First-principles data

crystal	symmetry	case	theory	four-phonon scattering fraction for heat-carrying modes at 30 K from the Boltzmann transport equation with r2SCAN [%]	mean free path above which phonons carry half of the heat at 30 K (Boltzmann transport, r²SCAN) [nm]
I1 La1 Rh1	P-3m1	temperature: 30	r²SCAN+rVV10	0.5	644.2